DFT results

| Formula | System | Functional | Remark | p-orbital spin population in the atom's PAW sphere [electrons] |
|---|---|---|---|---|
| monoclinic HfO2 | complex formed by a Sc-for-Hf substitution and a La-for-Hf substitution (Sc_Hf–La_Hf), charge -1, spin 1/2, about C1 symmetry, nucleus: O with 1 Sc at 2.04 Å, 1 Hf at 2.07 Å, 1 O at 2.11 Å and 1 La at 2.35 Å, with the most spin | HSE06 | this charge is never the stable one | 0.426 |